{"compound": "LaYAl2O6", "space_group": "I-42m", "system": "-3% uniaxial strain along [001]", "method": "GGA-PBEsol", "average transverse strain [%]": 0.987}
{"compound": "1T-hafnium diselenide", "space_group": "P-3m1", "system": "-1.5% uniaxial strain along [11-20]", "method": "PBE+D3(BJ)", "average transverse strain [%]": 0.256}
{"compound": "Pb2TiSnO6", "space_group": "P4mm", "system": "-2.4% uniaxial strain along [001]", "method": "DFT-LDA", "average transverse strain [%]": 0.598}
{"compound": "HfGeSi4N8", "space_group": "I-4", "system": "+1% uniaxial strain along [001]", "method": "GGA-PBEsol", "average transverse strain [%]": -0.333}
{"compound": "21R-silicon carbide", "system": "+0.75% uniaxial strain along [1-100]", "method": "GGA-PBEsol", "average transverse strain [%]": -0.112}
{"compound": "AgAuSn", "space_group": "I4/mmm", "system": "+3% uniaxial strain along [110]", "method": "GGA-PBEsol", "average transverse strain [%]": -0.935}
{"compound": "SnGe3Si2N8", "space_group": "Pm", "system": "-0.75% uniaxial strain along [100]", "method": "GGA-PBE", "average transverse strain [%]": 0.197}
{"compound": "TaNb2TiCo8", "space_group": "P3m1", "system": "+0.5% uniaxial strain along [0001]", "method": "GGA-PBE", "average transverse strain [%]": -0.139}
{"compound": "CdZn4S5", "space_group": "R3m", "system": "-1% uniaxial strain along [0001]", "method": "GGA-PBEsol", "average transverse strain [%]": 0.283}
{"compound": "Zr3CN", "space_group": "R-3", "system": "+1.6% uniaxial strain along [0001]", "method": "r2SCAN meta-GGA", "average transverse strain [%]": -0.375}
{"compound": "Hf3TaSe7Te", "space_group": "P3m1", "system": "+1.5% uniaxial strain along [0001]", "method": "rVV10", "average transverse strain [%]": -0.152}
{"compound": "BaSrHfZrO6", "space_group": "R-3m", "system": "-1% uniaxial strain along [1-100]", "method": "GGA-PBEsol", "average transverse strain [%]": 0.269}
{"compound": "Li2TaNbO6", "space_group": "R-3", "system": "+1.6% uniaxial strain along [1-100]", "method": "GGA-PBE", "average transverse strain [%]": -0.341}
{"compound": "Tl2InGaSe4", "space_group": "I-42m", "system": "+4.5% uniaxial strain along [001]", "method": "GGA-PBE", "average transverse strain [%]": -0.979}
{"compound": "Sc2O2Te", "space_group": "I4/mmm", "system": "-2% uniaxial strain along [001]", "method": "GGA-PBE", "average transverse strain [%]": 0.309}
{"compound": "silver chromium disulfide (AgCrS2)", "space_group": "R3m", "system": "+1% uniaxial strain along [0001]", "method": "r2SCAN meta-GGA", "average transverse strain [%]": -0.331}
{"compound": "CoNi4Si10", "space_group": "R-3m", "system": "-2.25% uniaxial strain along [0001]", "method": "r2SCAN meta-GGA", "average transverse strain [%]": 0.503}
{"compound": "Ba2ZrSnO6", "space_group": "P4/mmm", "system": "-3% uniaxial strain along [001]", "method": "GGA-PBEsol", "average transverse strain [%]": 0.717}
{"compound": "La2RuAlO6", "space_group": "I4/m", "system": "+1.2% uniaxial strain along [001]", "method": "GGA-PBE", "average transverse strain [%]": -0.426}
{"compound": "Ge3SiO8", "space_group": "R-3", "system": "-0.8% uniaxial strain along [1-100]", "method": "GGA-PBEsol", "average transverse strain [%]": 0.198}
{"compound": "TaGe2", "space_group": "P6222", "system": "-1.5% uniaxial strain along [0001]", "method": "GGA-PBEsol", "average transverse strain [%]": 0.292}
{"compound": "MgZnSe2", "space_group": "R3m", "system": "+0.5% uniaxial strain along [11-20]", "method": "GGA-PBEsol", "average transverse strain [%]": -0.161}
{"compound": "HZO (HfZrO4)", "space_group": "P-4m2", "system": "+2.4% uniaxial strain along [001]", "method": "GGA-PBEsol", "average transverse strain [%]": -0.247}
{"compound": "Mn2Fe2PdNi3", "space_group": "P4mm", "system": "+1.5% uniaxial strain along [001]", "method": "GGA-PBEsol", "average transverse strain [%]": -0.719}
{"compound": "YCuCoP2", "space_group": "I-4m2", "system": "-3% uniaxial strain along [001]", "method": "GGA-PBE", "average transverse strain [%]": 0.996}
{"compound": "TiNiSi-type MnNiGe", "system": "+2.4% uniaxial strain along [010]", "method": "GGA-PBE", "remark": "doubtful", "average transverse strain [%]": -0.998}
{"compound": "PbGe7", "space_group": "P3m1", "system": "+2% uniaxial strain along [0001]", "method": "GGA-PBE", "average transverse strain [%]": -0.345}
{"compound": "Co3PdSi4", "space_group": "R3", "system": "+1% uniaxial strain along [0001]", "method": "GGA-PBE", "average transverse strain [%]": -0.311}
{"compound": "3R-indium monoselenide", "system": "-1.6% uniaxial strain along [11-20]", "method": "PBE+D3(BJ)", "average transverse strain [%]": 0.438}
{"compound": "PtNi2", "space_group": "I4/mmm", "system": "+0.8% uniaxial strain along [110]", "method": "GGA-PBE", "average transverse strain [%]": -0.310}
{"compound": "HfNbO4", "space_group": "R-3m", "system": "+3.6% uniaxial strain along [0001]", "method": "r2SCAN meta-GGA", "average transverse strain [%]": -1.317}
{"compound": "W3AlC2", "space_group": "P6_3/mmc", "system": "-1.6% uniaxial strain along [0001]", "method": "GGA-PBEsol", "average transverse strain [%]": 0.494}